Simulation summary

formula & symmetry & functional & remark & lowest optical phonon at the zone centre (negative if imaginary) [cm⁻¹] \\
\hline
Os$_4$Au$_5$ & I4/mmm & PET-OMat-S (machine-learned potential) & - & 62.15 \\
V$_3$Fe$_4$Ga & Pmmm & MACE-MPA-0 (machine-learned potential) & - & 108.6 \\
Y$_4$As$_3$Bi & Cmmm & PET-OMat-S (machine-learned potential) & - & 73.75 \\
LiAgGeN2 & P-4m2 & SevenNet-l3i5 (machine-learned potential) & - & -42.63 \\
CuHfF$_6$ & R-3 & MACE-MPA-0 (machine-learned potential) & - & 49.63 \\
GaBN2 & R3m & HSE06 & - & 272.6 \\
Ga$_3$Al$_4$As$_6$Sb & Imm2 & PET-MAD-S 1.6 (machine-learned potential) & - & 45.51 \\
Ca$_2$YS$_3$ & P-3m1 & PBEsol & - & 121.1 \\
Cd3LaZr2 & P4/mmm & BEEF-vdW & - & 59.87 \\
Ti$_2$Hf$_2$O$_7$ & C2/m & MACE-MPA-0 (machine-learned potential) & - & -44.72 \\
CsRbPtH$_4$ & I-4m2 & PBEsol & - & 41.52 \\
Cr3Mo5 & Im-3m & PBEsol & - & 135.6 \\
CdGeBr$_4$ & C2/m & r2SCAN+rVV10 & - & 24.85 \\
HfW2S8 & P-3m1 & PET-OMAD-S+D3(BJ) (machine-learned potential) & doubtful: it relaxed to a cell whose proportions differ from the given one's by over 8% & 45.79 \\
Nb4W2Mo3 & P-3m1 & PET-OMat-S (machine-learned potential) & - & 106.8 \\
Cu$_2$RhCo$_4$Ni & P4/mmm & rVV10 & - & 115.7 \\